Formula & Space group & Case & Theory & Average DOS within approximately ±0.2 eV of the Fermi level [states/eV per atom] \\
\hline
BaTiTe3 & P63/mmc & - & r²SCAN & 0.394 \\
PbGe & #216 & cell parameters taken from SnGe & vdW-DF-cx & 0.129 \\